Formula & Space group & Case & Theory & ΔE_f [eV per atom] & experimental value \\
\hline
hexagonal Os4Pt & P6_3/mmc & - & DFT (r2SCAN) & 0.06 & - \\
triclinic P2O2F4 & P-1 & - & r2SCAN+D4 & -2.43 & - \\
monoclinic CrVF5 & C2/c & - & r2SCAN+U & -2.98 & - \\
Pd3Cl8 & C2/m & - & r2SCAN+rVV10 & -0.62 & - \\
monoclinic UTiO5 & P2_1 & - & r2SCAN+rVV10 & -3.19 & - \\
triclinic Li4CoO4 & P-1 & - & DFT (r2SCAN) & -1.77 & - \\
rhombohedral Rb2Gd3AsS4 & R3m & - & DFT-PBE & -1.77 & - \\
tetragonal Li2CdGeSe4 & P-42m & - & HSEsol & -0.84 & - \\
tetragonal NaBa2ZrN3 & P4/nmm & no spin & DFT (r2SCAN) & -0.91 & - \\
CaTa2C3 & P-3m1 & - & DFT (r2SCAN) & -0.43 & - \\
BaNi2(PO4)2 & R-3 & - & DFT (r2SCAN) & -2.35 & - \\
BaWO4 & I41/amd & - & hybrid DFT (HSE06) & -2.67 & BaWO4 (I41/a): formation enthalpy -407.7 kcal/mol (298 K) \\
monoclinic LaC9 & C2/m & no spin & r2SCAN+rVV10 & -0.10 & - \\
Na2PbBr4 & Fd-3m & - & r2SCAN+rVV10 & -1.39 & - \\
MnTcI3Br3 & P1 & - & r2SCAN+U & -0.67 & - \\
zeta-Ta4C3 & R-3m & - & r2SCAN+rVV10 & -0.74 & - \\
monoclinic CsLa2Br4Cl & C2/m & - & HSE06+D3 & -2.08 & - \\
YCo5 & P-3m1 & - & DFT (r2SCAN) & 0.03 & - \\
rhombohedral MnPtF6 & R-3 & - & hybrid DFT (HSE06) & -2.05 & - \\
schafarzikite-type NiSb2O4 & - & - & r2SCAN+U+rVV10 & -1.43 & - \\
monoclinic CoGa2F9 & C2/m & - & r2SCAN+U & -2.62 & - \\
monoclinic YPS & P2_1/m & no spin & DFT (r2SCAN) & -1.79 & - \\
monoclinic Cs3GeF5 & Pm & - & DFT (r2SCAN) & -2.70 & - \\
BiAuS2 & C2/c & - & r2SCAN+rVV10 & -0.23 & - \\